Computed values

| compound | space group | case | theory | result |
|---|---|---|---|---|
| Na-Li-Hg compound NaLiHg | #187 | neutral antisite Li on the Hg sublattice, simulation box of 36 atoms | DFT-PBE | density of states within about 0.4 eV of the Fermi energy 0.451 states/eV per atom |
| CoPt2Ni | Cmmm | Fe substituting for Co, 25% Fe | LDA (VWN) | density of states within about 0.4 eV of the Fermi energy 1.308 states/eV per atom; spin polarisation near the Fermi level -36.40 %; net spin magnetic moment per cell 13.88 μ_B; largest atomic spin magnetic moment 2.930 μ_B |